Computed values

Calculations on [HfF2(OH)2(H2O)2] in water (distorted octahedral, singlet) with ωB97M-V/SMD//B3LYP-D4 with no outer waters yield a Hf–F Wiberg BO of 0.62, a Hf–hydroxido Wiberg BO of 0.87 and a Hf–OH₂ bond order (Wiberg) of 0.30.
Calculations on [HfF(OH)2(H2O)4]+ in water (pentagonal bipyramidal, singlet) with ωB97M-V/SMD//B3LYP-D4 with no outer waters yield a Hf–F Wiberg BO of 0.66, a Hf–hydroxido Wiberg BO of 0.82, a smallest Wiberg bond order among the Hf–OH2 bonds of 0.31 and a maximum Hf–OH₂ Wiberg bond index of 0.36.
With ωB97M-V/SMD//B3LYP-D4 with no outer waters, we obtain for aqueous [HfF(OH)4(H2O)]⁻ (octahedral, singlet) a Hf–F Wiberg BO of 0.57, a min. Hf–O(hydroxo) Wiberg bond order (WBO) of 0.68, a Hf–OH Wiberg bond order (highest value) of 0.78 and a Hf–OH₂ bond order (Wiberg) of 0.26.